DFT results

Q: What does DFT (r2SCAN) give for Hf2NiRuSb2 (I-42d)?
A: The calculated band gap is 0.58 eV.

Q: What does hybrid DFT (HSE06) give for K2PuW3O12 (R-3m)?
A: The calculated band gap is 2.70 eV.

Task: estimate the hybrid DFT (HSE06) result for C6H6Br3N (P21/m).
Answer: calculated band gap 4.52 eV

Q: What does r2SCAN+rVV10 give for Te6O11Cl2 (Cmcm)?
A: The calculated band gap is 3.49 eV.

Task: estimate the hybrid DFT (HSE06) result for Ti2O(AsO4)2·H2O (C2).
Answer: calculated band gap 4.95 eV

Q: What does r2SCAN+U give for Rb2NiPd2O6 (C2/m)?
A: The calculated band gap is 1.59 eV.

Task: estimate the DFT (r2SCAN) result for Au4InSb (Cm).
Answer: calculated band gap 0.00 eV

Q: What does hybrid DFT (HSE06) give for Cs2Li2ZrTe4 (C222)?
A: The calculated band gap is 2.38 eV.

Task: estimate the hybrid DFT (HSE06) result for C15H14BrN (Cc).
Answer: calculated band gap 3.40 eV

Q: What does hybrid DFT (HSE06) give for RbAg2TeCl8 (P-1)?
A: The calculated band gap is 0.24 eV.

Q: What does GW (G₀W₀@r2SCAN) give for orthorhombic dicalcium germanide?
A: The calculated band gap is 0.95 eV.

Task: estimate the r2SCAN+rVV10 result for Rb2K5O2I3 (I4/mmm).
Answer: calculated band gap 1.59 eV

Q: What does hybrid DFT (HSE06) give for C10H11ClO4S (P21)?
A: The calculated band gap is 5.04 eV.

Q: What does hybrid DFT (HSE06) give for Sn3S4 (R-3m)?
A: The calculated band gap is 0.00 eV.

Q: What does hybrid DFT (HSE06) give for RbLi2TeCl (I4mm)?
A: The calculated band gap is 3.05 eV.

Q: What does hybrid DFT (HSE06) give for barium oxide chloride (P63mc)?
A: The calculated band gap is 5.96 eV.

Task: estimate the DFT (r2SCAN) result for Sc4TiCu5 (P4/mmm).
Answer: calculated band gap 0.00 eV

Q: What does DFT (r2SCAN) give for Fe4Ni5Pt2 (C2/m)?
A: The calculated band gap is 0.00 eV.

Task: estimate the DFT (r2SCAN) result for TaNb6Al (Cmmm).
Answer: calculated band gap 0.00 eV

Task: estimate the hybrid DFT (HSE06) result for Cs3LiFeO4 (Cc).
Answer: calculated band gap 2.68 eV

Q: What does hybrid DFT (HSE06) give for C12H10N2O4S (P-1)?
A: The calculated band gap is 3.06 eV.

Q: What does hybrid DFT (HSE06) give for C16H19NO4 (P21)?
A: The calculated band gap is 3.89 eV.

Q: What does hybrid DFT (HSE06) give for KMgBO3 (P213)?
A: The calculated band gap is 6.23 eV.

Q: What does hybrid DFT (HSE06) give for CeAlCO (R-3m)?
A: The calculated band gap is 0.50 eV.

Task: estimate the hybrid DFT (HSE06) result for LaHfF7 (P21).
Answer: calculated band gap 9.28 eV

Q: What does GW (G₀W₀@r2SCAN) give for K2P3 (Fmmm)?
A: The calculated band gap is 1.94 eV.

Q: What does hybrid DFT (HSE06) give for Cs2Pa2USe6 (C2/m)?
A: The calculated band gap is 0.00 eV.

Experimentally, Bi2Te3 (R-3m) has a band gap of 0.13 eV (298 K).
Q: What does hybrid DFT (HSE06) give for dibismuth tritelluride (C2/m)?
A: The calculated band gap is 0.93 eV.

Task: estimate the hybrid DFT (HSE06) result for SrCuW2O8 (P-1).
Answer: calculated band gap 3.65 eV

Q: What does hybrid DFT (HSE06) give for Li2CuHgCl6 (P1)?
A: The calculated band gap is 2.74 eV.

Task: estimate the hybrid DFT (HSE06) result for Na2PaNp2Se6 (C2/m).
Answer: calculated band gap 2.05 eV

Q: What does DFT (r2SCAN) give for WAlGe (Fdd2)?
A: The calculated band gap is 0.00 eV.